First-principles data

With r2SCAN+rVV10, we obtain for MgCp2 adsorbed on hydroxylated α-Al2O3(0001), with 15.3 bridging OH per nm² (coverage 0.73 × 10¹⁴ cm⁻², molecular state) (remark: partly dissociated, with a bond stretched by over 18%) a ΔE_vac on adsorption of 2.06 eV.

Calculations on Si2H6 on Ge(100)-(2×1) where every dimer carries one OH on one atom and one H on the other, the OH always on the same side of the row (coverage 0.78 × 10¹⁴ cm⁻², molecular state) with r2SCAN+rVV10 (remark: at best metastable, as a reacted form is lower in r2SCAN+rVV10) yield a ΔE_vac on adsorption of 0.06 eV.

With r2SCAN+rVV10, we obtain for C2H2 on Si(111) terminated by one H atom per surface Si atom (coverage 0.87 × 10¹⁴ cm⁻², molecular state) a ΔE_vac on adsorption of -0.02 eV.